Computed values

Q: What does r²SCAN on HSE06 geometries give for a N–Sr defect pair (N_O–Sr_Zr) in monoclinic ZrO₂ (charge +2, spin 1/2, on the O site with 3 Zr at a mean 2.09 Å, about C1 symmetry, nucleus: N with 2 O at 1.34 to 1.36 Å and 2 Zr at 2.41 to 2.63 Å, part of the defect and with the most spin)?
A: The quadrupole coupling eQVzz/h of ¹⁴N is 4.98 MHz and the net spin on the atom (in its Voronoi cell) is 0.626 electrons.

Task: estimate the r²SCAN on HSE06 geometries result for a Hg-for-Si substitution (Hg_Si) in β-Si₃N₄ (P6₃/m, No. 176) (charge -3, spin 1/2, about Cs symmetry, nucleus: N with 3 Si at 1.72 to 1.77 Å, 3.09 Å from the atom with the most spin, mean of 2 alike) (remark: this charge is never the stable one).
Answer: quadrupole coupling eQVzz/h of ¹⁴N -2.29 MHz and net spin on the atom (in its Voronoi cell) 0.021 electrons

Task: estimate the HSE result for a Ga–Hf defect pair (Ga_Al–Hf_Al) in wurtzite AlN (P6₃mc, No. 186) (charge 0, spin 1/2, about C1 symmetry, nucleus: N with 4 Al at 1.87 to 1.90 Å, 3.56 Å from the atom with the most spin) (remark: the sign means little, as η is near 1).
Answer: quadrupole coupling eQVzz/h of ¹⁴N 0.15 MHz and field-gradient asymmetry η 0.98

Q: What does PBEsol on HSE06 geometries give for a Fe–Mg defect pair (Fe_Ga–Mg_Ga) in wurtzite GaN (P6₃mc, No. 186) (charge 0, spin 2, about Cs symmetry, nucleus: N with 1 Fe at 1.93 Å and 3 Ga at 1.96 to 1.98 Å, 1.93 Å from the atom with the most spin) (remark: the sign means little, as η is near 1)?
A: The quadrupole coupling eQVzz/h of ¹⁴N is -0.59 MHz.

Q: What does r²SCAN on HSE06 geometries give for a C–vacancy defect pair (C_B–Vac_B) in c-BN (charge +1, spin 3/2, about Cs symmetry, nucleus: N with 3 B at 1.53 Å, with the most spin)?
A: The quadrupole coupling eQVzz/h of ¹⁴N is 2.67 MHz and the net spin on the atom (in its Voronoi cell) is 0.668 electrons.

Task: estimate the r²SCAN on HSE06 geometries result for a N–N defect pair (N_O–N_O) in sinoite (Si₂N₂O) (charge +1, spin 1/2, about Cs symmetry, nucleus: N with 3 Si at 1.70 to 1.73 Å, 2.75 Å from the atom with the most spin, mean of 2 alike).
Answer: quadrupole coupling eQVzz/h of ¹⁴N -2.20 MHz and net spin on the atom (in its Voronoi cell) 0.018 electrons